Calculated properties

At the r²SCAN on HSE06 geometries level, C on Al's site next to La on Al's site in α-Al2O3 (R-3c) (charge 0, spin 1/2, about C1 symmetry, nucleus: Al with 6 O at 1.83 to 1.98 Å, 2.67 Å from the atom with the most spin) shows a ²⁷Al quadrupolar coupling constant of 1.23 MHz and a site spin magnetisation (Voronoi-cell integration) of 0.009 electrons.

At the r²SCAN on HSE06 geometries level, the zirconium–magnesium complex (Zr_Al–Mg_Al) in w-AlN (charge -1, spin 1/2, about Cs symmetry, nucleus: Al with 4 N at 1.87 to 1.88 Å, 2.96 Å from the atom with the most spin, mean of 2 alike) shows a ²⁷Al quadrupolar coupling constant of 2.84 MHz and a site spin magnetisation (Voronoi-cell integration) of 0.018 electrons.